Calculated properties

r2SCAN meta-GGA gives Al2HF5 (space group C2) a bulk modulus of 44 GPa.
GFN1-xTB (tight binding) gives ordered GaP0.4As0.4Sb0.2 (space group I-4m2) a bulk modulus of 61 GPa.
BEEF-vdW gives TiAgNaRb2Se4 (space group C222) a bulk modulus of 17 GPa.
PET-OMat-S (machine-learned potential) predicts that the calcium yttrium zinc germanide CaYZn2Ge2 (space group P-3m1) has a bulk modulus of 60 GPa.
PET-OMAD-S (machine-learned potential) predicts that ordered RuAl0.75Ga0.25 (space group Im-3m) has a bulk modulus of 206 GPa.
rigid-ion Morse (force field) predicts that the calcium zinc oxide Ca3ZnO4 (space group Pm) has a bulk modulus of 89 GPa.
PET-OMAD-S (machine-learned potential) gives HfRhPt (space group Imm2) a bulk modulus of 194 GPa.
HSE06 hybrid DFT gives Sc2AlHg intermetallic (space group Fm-3m) a bulk modulus of 83 GPa.
DFT (PBEsol) gives the cadmium tantalum nitride CdTaN2 (space group P4/mmm) a bulk modulus of 253 GPa.
PET-MAD-S 1.6+D3(BJ) (machine-learned potential) predicts that the magnesium gallium selenide Mg2Ga2Se5 (space group P-3m1) has a bulk modulus of 31 GPa.
DFT (PBEsol) gives Ru2Ge (space group P-62m) a bulk modulus of 249 GPa.
r2SCAN meta-GGA predicts that the zirconium tin oxide ZrSnO4 (space group P21/c) has a bulk modulus of 210 GPa.